DFT results

1. 4H-SiC (P6$_3$mc, #186), Mg-H pair (Mg$_\text{Si}$–H$_\text{i}$), 4H polytype, charge 0, spin 1/2, on the quasi-cubic site of Si, about C1 symmetry, nucleus: Si with 4 C at 1.85 to 1.89 Å, 1.85 Å from the atom with the most spin, the lower in isotropic coupling's size of 2 such: PBEsol on HSE06 geometries (remark: the isotropic part lacks core polarization) Fermi-contact hyperfine coupling a for silicon-29 14.6 MHz, silicon-29 dipolar hyperfine coupling constant (A∥ − A$_{iso}$)/2 0.12 MHz
2. HfSiO4 (I41/amd), N on O's site next to a vacancy of O, charge 0, spin 1/2, about Cs symmetry, nucleus: Si with 4 O at 1.63 to 1.65 Å, 5.5 Å from the atom with the most spin: r2SCAN on HSE06 geometries (remark: this charge is never the stable one; the isotropic part lacks core polarization) Fermi-contact hyperfine coupling a for silicon-29 -12.6 MHz, silicon-29 dipolar hyperfine coupling constant (A∥ − A$_{iso}$)/2 -0.55 MHz